Calculated properties

pristine NiSi(010) in the Pnma setting with b as the smallest lattice parameter, surface Ni atom (bonded to 4 Si, and to Cl of the adsorbate; 0.3 Å above the adsorbate-free surface's top heavy atom) beside intact adsorbed HfCl4, surface coverage 0.89 nm⁻² by r2SCAN+rVV10 (remark: the thin slab distorts; the surface is metastable, as it has a lower form) -> shortest Ni–Si bond 2.28 angstrom, max. Ni-Si bond distance 2.35 angstrom, d(Ni–Cl_ads) 2.39 angstrom